Task: estimate the r2SCAN meta-GGA result for Cu₆LuO₈ (space group Fm3̄m).
Answer: Curie Weiss temperature -140 K

Q: What does r2SCAN meta-GGA give for PtMg₂Ca (space group Cmcm)?
A: The permittivity at 633 nm (ε1) is -11 and the permittivity at 633 nm (ε2) is 10.

Q: What does r²SCAN+U give for VInFeF₆ (space group C2)?
A: The Neel temperature is 5.1 K, the mean field temperature is 16 K, the Curie Weiss temperature is 6.5 K, the magnon bandwidth is 5.3 meV and the fastest magnon speed is 0.47 km/s.

Task: estimate the HSE06 hybrid DFT result for Ca₂BaSe₃ (space group P3̄m1).
Answer: calculated band gap 2.67 eV

Q: What does r2SCAN meta-GGA give for Ca₃C₃Se (space group Cmmm)?
A: The calculated band gap is 0.55 eV.

Task: estimate the HSE06 hybrid DFT result for SrCaPb2Cl8 (space group P2/m).
Answer: calculated band gap 4.50 eV

Q: What does r2SCAN meta-GGA give for Hf3Zr2As2 (space group C2/m)?
A: The interband ε2 (3 eV) is 13 and the interband ε2 (5 eV) is 10.

Task: estimate the r2SCAN meta-GGA result for In₅NiCo₄ (space group P4/mmm).
Answer: mean Bader basin volume (Ni) 13.8 Å³, mean Bader basin volume (Co) 13.9 Å³ and mean Bader basin volume (In) 16.5 Å³

Task: estimate the r²SCAN+rVV10 result for demicheleite-(I) (BiSI).
Answer: mean Bader charge (Bi) 1.29 e, mean Bader charge (S) -0.82 e and mean Bader charge (I) -0.47 e

Task: estimate the r²SCAN+rVV10 result for Ba3P (space group R-3m).
Answer: field gradient Vzz (P) 1.11 ×10²¹ V/m² and field gradient's asymmetry (P) 0.00

Q: What does r2SCAN meta-GGA give for BaP2O6 (space group P21/c)?
A: The field gradient Vzz (Ba) is -8.74 ×10²¹ V/m², the field gradient's asymmetry (Ba) is 0.89, the quadrupole coupling size (Ba) is 49.9 MHz and the highest NQR line (Ba) is 28.0 MHz.

Task: estimate the r²SCAN+rVV10 result for C16H18N2S2 (space group P21/c).
Answer: mean Bader basin volume (C) 9.9 Å³, mean Bader basin volume (H) 6.7 Å³, mean Bader basin volume (N) 15.7 Å³ and mean Bader basin volume (S) 25.1 Å³

Task: estimate the r2SCAN meta-GGA result for K3Ac(BO3)2 (space group P-3m1).
Answer: distance to the next valence band 0.10 eV

Q: What does r2SCAN meta-GGA give for Y4Rh2Cu (space group R-3m)?
A: The electrons per atom (filled shells, Y 4d) is 2.0, the band centre from the Fermi level (filled shells, Y 4d) is -2.09 eV, the electrons per atom (filled shells, Rh 4d) is 8.4, the band centre from the Fermi level (filled shells, Rh 4d) is -2.59 eV, the electrons per atom (filled shells, Cu 3d) is 9.7 and the band centre from the Fermi level (filled shells, Cu 3d) is -3.33 eV.

Task: estimate the r2SCAN meta-GGA result for Zn₆PdMg (space group C2/m).
Answer: reflectance (450 nm) 73 %, reflectance (550 nm) 72 %, reflectance (633 nm) 70 % and reflectance (650 nm) 70 %

Q: What does r2SCAN meta-GGA give for PdLaP (space group I4₁md)?
A: The permittivity at 633 nm (ε1) is 8.8 and the permittivity at 633 nm (ε2) is 14.